Compound  Space group  Case  Functional  Remark  ΔE relative to the P-3m1 ordered structure (0% unlike pairs) [meV per atom]
ordered GaTe0.5S0.5  P-6m2, hexagonal  P3m1 order with 0% unlike pairs  r2SCAN+D3(BJ)  -  -0.453
TaPtSe4  P-3m1, trigonal  P-3m1 order with 50% unlike pairs  PET-OMat-S (machine-learned potential)  doubtful: it includes the strain energy of another functional's geometry  62.23